r²SCAN+U predicts that MnHfO3 in P63cm, hexagonal has an energy gain of noncollinear order over the lowest collinear state of 8.0 meV per magnetic atom, an energy gain of noncollinear order at fixed geometry of 8.3 meV per magnetic atom, a stabilisation energy of non-coplanar magnetic order with respect to the lowest-energy planar or collinear order of 0.0 meV per magnetic atom, an energy gain ΔE of the lowest spin order identified, collinear or noncollinear, vs. the candidate's own order of 8.0 meV per magnetic atom, an angle between moments on the nearest non-collinearly aligned neighbours of 120 ° and a m_net per magnetic atom (spins free to rotate) of 0.00 μ_B.
r²SCAN predicts that Co4PdS5 in I-4, tetragonal has a calculated energy band gap of 0.00 eV.
r²SCAN+rVV10 gives PtSnS2 in Pc a volumetric mass density of 7.47 g/cm³, an energy relative to competing phases of 45 meV atom⁻¹ and a cohesive energy of the solid of 4.48 eV atom⁻¹.
r²SCAN gives the (111) surface of Nd2ZrVO6 in P21/c an E_surf of 1.38 J m-2.
r²SCAN+rVV10 gives PbPuTe2 in R-3m, rhombohedral a maximum local moment m_max of 5.45 μ_B, a net magnetization of 0.52 T, an absolute value of the spin polarization at E_F of 100 % and an energy by which FM order is favored over the best competing order of 7 meV per magnetic atom.
r²SCAN predicts that MnCoGa in I-4m2, tetragonal has a volumetric mass density of 7.03 g/cm³, a cohesive energy of the solid of 3.54 eV atom⁻¹ and a DOS at the Fermi level of 0.345 per eV per atom.
r²SCAN+rVV10 gives the (312) surface of PdHg2Sn in Cmce an E_surf of 0.57 J m-2.
r²SCAN gives 9R-barium ruthenate in R-3m, rhombohedral a shear modulus of 45 GPa and a Young's modulus of 120 GPa.
r²SCAN predicts that SrIn2RuO6 in P21, monoclinic has a calculated E_g (direct) of 0.35 eV.
r²SCAN+rVV10 predicts that NiSnSb2S6 in P21/c, monoclinic has a calculated E_g (direct) of 0.99 eV.
r²SCAN predicts that Ga5RuO4 in P2/m, monoclinic has a magnetic moment of 0.00 μB per atom.
r²SCAN+rVV10 gives Sn2SiO4 in P2, monoclinic a V/N of 17.0 Å³ per atom.
r²SCAN predicts that magnesium orthosilicate (Mg2SiO4) in I-4, tetragonal has a magnetic moment of 0.00 μB per atom.
DD-RSH-CAM with spin-orbit coupling gives indium vanadate (InVO4) in C2/m, monoclinic a calculated difference between the lowest direct and fundamental band gaps (E_dir − E_g) in DD-RSH-CAM of 0.17 eV.
r²SCAN gives MnHfN2 in I41/amd a formation energy of -1.33 eV atom⁻¹.
r²SCAN gives Cs4NaPbNS3 in P1, triclinic a V/N of 36.4 Å³ per atom.